First-principles data

[BLYP] Mo3Fe2 (P4/mmm) (remark: doubtful: it includes the strain energy of another functional's geometry): energy of formation = 0.20 eV/atom
[r2SCAN meta-GGA] Ni4CoAl5 (P4/mmm): energy of formation = -0.66 eV/atom
[r2SCAN meta-GGA] CrRh3 (Pmmn) (remark: doubtful: it includes the strain energy of another functional's geometry): energy of formation = -0.01 eV/atom
[DFT (PBEsol)] LuBiAl2O6 (P4/mmm): energy of formation = -2.63 eV/atom
[MACE-MPA-0 (machine-learned potential)] Cu2CdSiO4 (Ama2): energy of formation = -1.31 eV/atom
[DFT (PBEsol)] HfV3Pb2C2 (P3m1): energy of formation = -0.34 eV/atom
[PET-OMat-S (machine-learned potential)] RbBaCl3 (R-3): energy of formation = -2.45 eV/atom
[BEEF-vdW] Li2MgSiTe4 (I-4): energy of formation = -0.64 eV/atom
[r2SCAN meta-GGA] AlGa3P2As2 (Cm): energy of formation = -0.53 eV/atom
[vdW-DF-cx] Rb2LaInO4 (P2/m): energy of formation = -2.26 eV/atom
[rev-vdW-DF2] Y3InTe6 (R3m): energy of formation = -1.08 eV/atom
[MACE-MPA-0 (machine-learned potential)] Hf3Co2Ru2Si5 (Pmm2): energy of formation = -0.57 eV/atom
[GAM] KLiZnO2 (C2/m) (remark: doubtful: it includes the strain energy of another functional's geometry): energy of formation = -1.31 eV/atom
[DFT (PBEsol)] CrCo2NiN (P4/mmm): energy of formation = -0.10 eV/atom
[PET-OMat-S (machine-learned potential)] IrRuNi4Al6 (I4mm): energy of formation = -0.71 eV/atom
[HSE06 hybrid DFT] Fe5Co6In (Immm) (remark: doubtful: it includes the strain energy of another functional's geometry): energy of formation = -0.30 eV/atom